Computed values

crystal & experimental value & method & calculated band gap [eV] \\
\hline
AlSb & band gap = 1.6 eV (zincblende, 0 K) & HSE06 with spin-orbit coupling & 1.54 \\